Simulation summary

Task: estimate the MS-PBEl result for CrMnO2F2 (Cmmm).
Answer: magnetic moment 1.17 μB per atom

Q: What does GGA-PBEsol give for CrPdP (P-62m) (uud state)?
A: The magnetic moment is 0.33 μB per atom.

Q: What does r2SCAN+D3(BJ) give for MnNbS4 (P2/m) (with the lattice vectors of NbWS4)?
A: The magnetic moment is 0.47 μB per atom.

Q: What does DFT-LDA give for Sr2NiO4 (I4/mmm) (ferromagnetic)?
A: The magnetic moment is 0.07 μB per atom.